Crystal, Space group, System, Method, Remark, Result
amorphous-phase InGaZnO4, -, "O atom (bonded to 1 In and 2 Ga at 1.79 to 2.13 Å), undefected host, quenched structure no. 4", r²SCAN with semicore states, such values missed their lab check; a learned potential made the glass, quadrupole coupling C_Q of ¹⁷O -4.30 MHz
Ag, #225, "H in an interstitial position (H(i)), competing low-energy geometry, H–Ag coordination number 4, d(H–nearest ideal Ag site) = 1.78 Å", r2SCAN, not checked against measurements, "relative energy (above r2SCAN's most stable site, which has H next to 6 Ag; without zero-point energy) 0.06 eV"
a-InGaZnO (In:Ga:Zn = 1:4:1), -, "O atom (neighbours Ga at 1.86 Å (which has 3 O), Ga at 1.87 Å (4 O), In at 2.33 Å (5 O), In at 2.47 Å (6 O); 2.11 Å from the defect) at an O vacancy holding one H (charge +1; as H on metal; the missing O was bonded to 1 In and 2 Ga; nearest metals Ga at 1.7 Å, Ga at 1.9 Å, In at 2.2 Å, Ga at 3.4 Å and In at 3.4 Å)", HSE06 ΔSCF on r²SCAN geometries, "not checked against measurements; a learned potential made the glass; without the cell's charged background, about 0.2 eV higher per unit of positive charge", core-level O 1s binding-energy shift (relative to its element's mean in the defect-free film) 0.73 eV
gaseous ZrI2⁻, -, "doublet, anion of: zirconium diiodide", ωB97X-D3(BJ), a ground state's spin is unsure, Zr-I distance (center to ligand) 2.736 Å; I-Zr-I angle 180 degrees